Calculated properties

Within r2SCAN+rVV10, CsCuPo (C2/m) is found to have a conduction-band effective mass along b of 0.13 mₑ, a m_e* (23° from [101]) of 0.15 mₑ and a m_e* (17° from [10−1]) of 0.31 mₑ.

M-SbOF was studied in r2SCAN+rVV10, where its effective mass of electrons along the crystallographic a axis equals 0.75 mₑ, its c-axis electron effective mass equals 0.79 mₑ and its conduction-band effective mass along b equals 0.84 mₑ.

Within r2SCAN meta-GGA, KOsOF4 (C2/m) is found to have an electron mass 3° off the a-axis of 14 mₑ, a m_e* at 3° from the ab-plane normal of 27 mₑ and a conduction-band effective mass along b of 48 mₑ.

Tl2PbTa2O7 (I4/mmm) was studied in r2SCAN meta-GGA, where its electron effective mass in the ab plane equals 0.33 mₑ.

Within r2SCAN+rVV10, C11H10Cl2CuIN2S2 (P-1) is found to have a m_e* at 15° from the ab-plane normal of 22 mₑ and a m_e* (11° from [110]) of 45 mₑ.

Within r2SCAN+rVV10, C20H36N2O4 (P-1) is found to have an effective mass of electrons along the crystallographic a axis of 2.7 mₑ.

Within r2SCAN meta-GGA, palmierite-type Ba3V2O8 is found to have an electron effective mass in the ab plane of 2.9 mₑ and a c-axis electron effective mass of 2.2 mₑ.

Within r2SCAN meta-GGA, CuOsF7 (Imma) is found to have a conduction-band effective mass along b of 4.7 mₑ, an effective mass of electrons along the crystallographic a axis of 8.1 mₑ and a c-axis electron effective mass of 12 mₑ.

CaAl2Te4 (Cccm) was studied in r2SCAN+rVV10, where its effective mass of electrons along the crystallographic a axis equals 0.28 mₑ, its c-axis electron effective mass equals 0.34 mₑ and its conduction-band effective mass along b equals 0.35 mₑ.

alpha-NaNH2 was studied in r2SCAN meta-GGA, where its conduction-band effective mass along b equals 0.39 mₑ, its effective mass of electrons along the crystallographic a axis equals 0.50 mₑ and its c-axis electron effective mass equals 0.54 mₑ.

Within r2SCAN meta-GGA, CuCrTiS4 (P2) is found to have a conduction-band effective mass along b of 0.97 mₑ, a m_e* at 2° from c of 3.3 mₑ and an effective electron mass at 2° to the a* axis of 12 mₑ.

Li3NdHo2Se6 (C2/m) was studied in r2SCAN meta-GGA, where its effective mass of electrons along the crystallographic a axis equals 0.42 mₑ, its conduction-band effective mass along b equals 0.42 mₑ and its conduction-band effective mass normal to the (001) plane equals 0.53 mₑ.

Within r2SCAN+U, NiFeCrO4 (P21) is found to have a c-axis electron effective mass of 4.3 mₑ and a conduction-band effective mass along b of 6.2 mₑ.

Within r2SCAN+U, CaVP2O7 (P-1) is found to have a m_e* (16° from [1−1−1]) of 0.52 mₑ, a m_e* (25° from [101]) of 0.54 mₑ and a m_e* at 16° from b of 0.63 mₑ.

Within r2SCAN meta-GGA, Ca4CdF10 (R-3m) is found to have an electron effective mass in the ab plane of 0.62 mₑ.

MgCrN2 (P63/mmc) was studied in r2SCAN meta-GGA, where its electron effective mass in the ab plane equals 1.3 mₑ and its c-axis electron effective mass equals 34 mₑ.

Within r2SCAN+rVV10, CrPSe3 (Pnma) is found to have a conduction-band effective mass along b of 0.15 mₑ, an effective mass of electrons along the crystallographic a axis of 2.2 mₑ and a c-axis electron effective mass of 3.2 mₑ.

Within r2SCAN meta-GGA, beta-Cu2P2O7 (C2/m) is found to have a conduction-band effective mass along b of 4.1 mₑ, an effective electron mass at 19° to the a* axis of 9.5 mₑ and a m_e* at 19° from c of 32 mₑ.

Within r2SCAN+rVV10, C12H14N2O5 (P-1) is found to have a m_e* (2° from [110]) of 3.8 mₑ and a m_e* (6° from [1−10]) of 46 mₑ.

Within r2SCAN meta-GGA, Ra2CaC6O6N6 (R-3) is found to have an electron effective mass in the ab plane of 3.8 mₑ and a c-axis electron effective mass of 4.4 mₑ.

Within r2SCAN+rVV10, RbCuMnTe2 (I-4m2) is found to have an electron effective mass in the ab plane of 0.75 mₑ and a c-axis electron effective mass of 10 mₑ.

Li2ThP2 (P-3m1) was studied in r2SCAN meta-GGA, where its electron effective mass in the ab plane equals 0.67 mₑ and its c-axis electron effective mass equals 1.1 mₑ.

Fe5O8 (C2/m) was studied in r2SCAN+U, where its m_e* at 3° from c equals 1.6 mₑ, its effective electron mass at 3° to the a* axis equals 2.5 mₑ and its conduction-band effective mass along b equals 3.2 mₑ.

NaSn(BF4)F2 (P1) was studied in r2SCAN meta-GGA, where its m_e* (12° from [10−1]) equals 0.91 mₑ, its m_e* (7° from [110]) equals 1.3 mₑ and its m_e* (20° from [01−1]) equals 1.7 mₑ.